Calculated properties

Formula, Symmetry, System, Theory, Remark, Substitution energy E_sub [eV]
Cr4Te8V, P-3m1, "substitutional Sb impurity at the Te site (4-fold site), 1 of 16 replaced", r2SCAN, doubtful: it includes the strain energy of another functional's geometry, 1.1
Ga2S2Se, I41md, "Hg substituting for Ga, 1 in 12", PBEsol, doubtful, 2.2
Pd3AuSn2Sb6, R-3, "Cu substituting for Pd, 1 in 6", r2SCAN, -, 1.3
OPdSc3, Cmcm, "substitutional N impurity at the O site, 1 of 6 replaced", r2SCAN, -, 2.3
CoCu3Al6, P3m1, "Zn substituting for Al (site 6 of 6), 1 in 18", AM05, doubtful: it includes the strain energy of another functional's geometry, 0.1
ordered Sn0.125Ge0.25Si0.625, Pm, "substitutional P impurity at the Ge site (next to 3 Si and 1 Sn), 1 of 8 replaced", r2SCAN, -, 0.4
FeIn5La, P4/mmm, "substitutional Pb impurity at the In site (12-fold site), 1 of 20 replaced", HSE06, not the ground state; doubtful: it includes the strain energy of another functional's geometry, -0.1
TaW7, P4/mmm, "Zr substituting for Ta, 1 in 4", r2SCAN, -, 0.7